{"formula": "Sr2LaMn2O7", "sg": "I4mm", "xc": "r2SCAN+U", "2p-projected electron count per O site in the occupied bands": 5.1, "oxygen 2p band centre (filled states only, Fermi level at zero) [eV]": -3.43}
{"formula": "K₃Sc₃NpTe₈", "sg": "R-3m, no. 166", "xc": "r2SCAN+rVV10", "5s-projected electron count per Te site in the occupied bands": 1.8, "VBM-referenced center of mass of the occupied Te 5s partial DOS [eV]": -10.31, "5p-projected electron count per Te site in the occupied bands": 4.7, "VBM-referenced center of mass of the occupied Te 5p partial DOS [eV]": -1.89}
{"formula": "LaMnGa₆", "sg": "P4/mmm, no. 123", "xc": "r2SCAN", "5d-projected electron count per La site in the occupied bands": 2.1, "lanthanum 5d band centre (filled states only, Fermi level at zero) [eV]": -2.71, "4f-projected electron count per La site in the occupied bands": 0.2, "lanthanum 4f band centre (filled states only, Fermi level at zero) [eV]": -1.45, "3d-projected electron count per Mn site in the occupied bands": 5.7, "manganese 3d band centre (filled states only, Fermi level at zero) [eV]": -2.66}
{"formula": "Ir₂SnGe", "sg": "Pmmn, no. 59", "xc": "r2SCAN", "4s-projected electron count per Ge site in the occupied bands": 1.4, "germanium 4s band centre (filled states only, Fermi level at zero) [eV]": -9.79, "4p-projected electron count per Ge site in the occupied bands": 2.6, "germanium 4p band centre (filled states only, Fermi level at zero) [eV]": -4.64}
{"formula": "La₂MnInS₅", "sg": "Cmc2₁, no. 36", "xc": "r2SCAN", "5d-projected electron count per La site in the occupied bands": 1.7, "4f-projected electron count per La site in the occupied bands": 0.2, "lanthanum 4f band centre (filled states only, Fermi level at zero) [eV]": -3.16, "3d-projected electron count per Mn site in the occupied bands": 5.3, "manganese 3d band centre (filled states only, Fermi level at zero) [eV]": -3.84, "5s-projected electron count per In site in the occupied bands": 1.3}
{"formula": "ZrAl₄C₄", "sg": "P-3m1, no. 164", "xc": "r2SCAN", "4d-projected electron count per Zr site in the occupied bands": 2.7, "3p-projected electron count per Al site in the occupied bands": 1.5, "2p-projected electron count per C site in the occupied bands": 3.8, "carbon 2p band centre (filled states only, Fermi level at zero) [eV]": -2.82}
{"formula": "tetragonal MoO₂", "xc": "r2SCAN+U", "4d-projected electron count per Mo site in the occupied bands": 3.7, "molybdenum 4d band centre (filled states only, Fermi level at zero) [eV]": -4.04, "2p-projected electron count per O site in the occupied bands": 4.9, "oxygen 2p band centre (filled states only, Fermi level at zero) [eV]": -4.61}
{"formula": "C14H15N5O6", "sg": "Pc", "xc": "r2SCAN+rVV10", "2p-projected electron count per N site in the occupied bands": 3.1, "VBM-referenced center of mass of the occupied N 2p partial DOS [eV]": -5.38}
{"formula": "FrZnF₄", "sg": "I4/mcm, no. 140", "xc": "r2SCAN", "3d-projected electron count per Zn site in the occupied bands": 9.6, "VBM-referenced center of mass of the occupied Zn 3d partial DOS [eV]": -4.53, "2p-projected electron count per F site in the occupied bands": 5.7, "VBM-referenced center of mass of the occupied F 2p partial DOS [eV]": -1.46}
{"formula": "ScZrAuZn", "sg": "Pmm2, no. 25", "xc": "r2SCAN", "3d-projected electron count per Zn site in the occupied bands": 9.9, "zinc 3d band centre (filled states only, Fermi level at zero) [eV]": -7.34}
{"formula": "Rb₂Pb₂PaS₆", "sg": "C2/m, no. 12", "xc": "r2SCAN+rVV10", "4p-projected electron count per Rb site in the occupied bands": 6.0, "rubidium 4p band centre (filled states only, Fermi level at zero) [eV]": -10.44, "6s-projected electron count per Pb site in the occupied bands": 1.8, "lead 6s band centre (filled states only, Fermi level at zero) [eV]": -6.49, "6p-projected electron count per Pb site in the occupied bands": 1.6, "6d-projected electron count per Pa site in the occupied bands": 2.8}
{"formula": "LuCu₃S₃", "sg": "R-3, no. 148", "xc": "r2SCAN", "5d-projected electron count per Lu site in the occupied bands": 2.1, "4f-projected electron count per Lu site in the occupied bands": 14, "VBM-referenced center of mass of the occupied Lu 4f partial DOS [eV]": -5.23, "3d-projected electron count per Cu site in the occupied bands": 9.8, "VBM-referenced center of mass of the occupied Cu 3d partial DOS [eV]": -2.36, "3p-projected electron count per S site in the occupied bands": 4.9}